DFT results

compound	case	theory	energy of zero-point vibrations [eV]
gaseous In(EtCp)Me2⁺	doublet, rearranged, cation of: (ethylcyclopentadienyl)dimethylindium	ωB97X-D3(BJ)	5.746